DFT results

[r2SCAN] Ni2MnCu (space group C2/c) (remark: not the ground state; doubtful: the cell and its end members may not have kept one structure): ΔH_mix relative to NiCu (Pmmn) and NiMn (Pmmn) = -227.4 meV/atom
[PBEsol] Ni4MnCu3 (space group Fmm2) (remark: doubtful: the cell and its end members may not have kept one structure): ΔH_mix relative to NiCu (Pmmn) and NiMn (Pmmn) = 1.665 meV/atom